Calculated properties

Task: estimate the HSE result for Cu2MgIn2S5 (space group C2) (wavelength: 248).
Answer: HSE06 refractive index at 248 nm 2.71 and birefringence at 248 nm from the HSE06 band structure 0.106

Q: What does HSE give for stannite Cu2CdSiTe4 (space group I-42m) (wavelength: 248)?
A: The HSE06 refractive index at 248 nm is 2.63 and the birefringence at 248 nm from the HSE06 band structure is 0.305.

Task: estimate the HSE result for In2TeS2 (space group Cc) (wavelength: 248).
Answer: HSE06 refractive index at 248 nm 2.82 and birefringence at 248 nm from the HSE06 band structure 0.398

Task: estimate the HSE result for CuAu-ordered GaAlAs2 (space group P-4m2) (wavelength: 248).
Answer: HSE06 refractive index at 248 nm 3.76 and birefringence at 248 nm from the HSE06 band structure 0.048

Q: What does HSE give for YCuTe2 (space group P3m1) (wavelength: 248)?
A: The HSE06 refractive index at 248 nm is 2.47 and the birefringence at 248 nm from the HSE06 band structure is 0.025.